Simulation summary

## acac* + HCOOH* → Hacac* + HCOO* on Ir(100), Hacac: acetylacetone (enol), acac: acetylacetonate
rev-vdW-DF2 results
remark: this method missed its lab check; the barrier may be too low, as DFT didn't follow the whole path; a lower minimum lies just before the saddle
activation barrier from the separately adsorbed reactants: 0.05 eV

## Ti(CH$_{3}$)Cl$_{3}$_ads + Si_ads → Ti(CH$_{3}$)Cl$_{2}$_ads + SiCl_ads on (Si,Ti)-terminated Ti$_{5}$Si$_{3}$(0001)
RPBE//rev-vdW-DF2 results
remark: the program warned about an electronic state; the barrier may be too low, as DFT didn't follow the whole path
activation barrier from the separately adsorbed reactants: 0.94 eV

## surface step HCOOH* + Br* → HCOO* + HBr* on the (110) face of tungsten
optB88-vdW//rev-vdW-DF2 results
remark: the same calculation in rev-vdW-DF2 missed its lab check
activation barrier from the separately adsorbed reactants: 1.44 eV

## elementary step MoO$_{2}$Br$_{2}$* + Si* ⟶ MoO$_{2}$Br* + SiBr* on Si-precovered Mo(321) at 5.4 Si per nm², lateral cell area: 1.11 nm²
RPBE//rev-vdW-DF2 results
remark: it may split as it lands
activation barrier from the separately adsorbed reactants: 0.61 eV

## reaction AlH$_{3}$Cl* + ZrCl$_{3}$* → ZrHCl$_{3}$* + AlH$_{2}$Cl* on D0₂₃-structured ZrAl$_{3}$(110) with Al termination
rev-vdW-DF2 results
remark: this method missed its lab check
activation barrier from the separately adsorbed reactants: 0.12 eV

## the reaction Ni(CH2CHCH2)* + H* → Ni* + CH3CHCH2* on Ni/Si-terminated NiSi(010) (axes b < a < c)
optB88-vdW//rev-vdW-DF2 results
remark: the same calculation in rev-vdW-DF2 missed its lab check
activation barrier from the separately adsorbed reactants: 1.03 eV

## the reaction Al(CH3)* + H* → Al* + CH4* on Al/Cu-terminated η2-CuAl(001) (axes b < c < a)
rev-vdW-DF2 results
remark: this method missed its lab check; a lower minimum lies just before the saddle
activation barrier from the separately adsorbed reactants: 1.37 eV

## the reaction TaBr5* + Al* → TaBr4* + AlBr* on Al-terminated Al3Ta(110) precovered with 17.2 Al per nm², 1.4 nm² cell
r2SCAN+rVV10//rev-vdW-DF2 results
remark: the same calculation in rev-vdW-DF2 missed its lab check on clean surfaces' barriers; the saddle has no imaginary mode on a rigid slab
activation barrier from the separately adsorbed reactants: 0.08 eV

## Co(tmeda)Cl$_{2}$* + SiH$_{3}$* -> Co(tmeda)Cl* + SiH$_{3}$Cl* on the Co/Si-terminated (110) surface of CoSi$_{2}$, tmeda: tetramethylethylenediamine
r2SCAN+rVV10//rev-vdW-DF2 results
remark: the same calculation in rev-vdW-DF2 missed its lab check; only an estimate, as no saddle converged; further bonds break past the saddle; the top lies below the separated reactants or products
activation barrier from the separately adsorbed reactants: 0.24 eV

## elementary step CH$_{3}$CH$_{2}$OH* + F* ⟶ CH$_{3}$CH$_{2}$O* + HF* on F-precovered Rh(111) at 9.9 F per nm², lateral cell area: 1.01 nm²
r2SCAN+rVV10//rev-vdW-DF2 results
remark: the same calculation in rev-vdW-DF2 missed its lab check on clean surfaces' barriers; the slab's lower magnetic state isn't used
activation barrier from the separately adsorbed reactants: 0.77 eV

## AlI$_{2}$* + CuI* → AlI$_{3}$* + Cu* on Al/Cu-terminated θ-CuAl$_{2}$(101)
rev-vdW-DF2 results
remark: this method missed its lab check; a lower path, on which other bonds change too, may exist; only an estimate, as no saddle converged
activation barrier from the separately adsorbed reactants: 0.38 eV

## reaction ZrCpCl3* + Si* → ZrCpCl2* + SiCl* on Si-terminated ZrSi2(021) (axes c < a < b)
optB88-vdW//rev-vdW-DF2 results
remark: the same calculation in rev-vdW-DF2 missed its lab check
activation barrier from the separately adsorbed reactants: 0.64 eV